DFT results

According to DFT-HSE06, a neutral Tc-on-Li antisite in LiCa2TcH6 (space group Fm-3m) (40-atom cell) has a calculated widest gap near the Fermi level of 2.195 eV and a calculated gap between filled and empty levels of 2.195 eV.

According to DFT-HSE06, a neutral Al monovacancy (site 1 of 2) in monoclinic Sc4Al3N7 (scandium aluminum nitride) (space group C2/m) (cell size N_atoms = 42) (remark: doubtful: the moment doesn't fit the electron count, so bands are partly filled on this k-mesh) has a calculated widest gap near the Fermi level of 1.516 eV, a calculated gap between filled and empty levels of 0.000 eV, a net spin moment of the cell of 2.008 μB and a largest spin moment on one atom of 0.236 μB.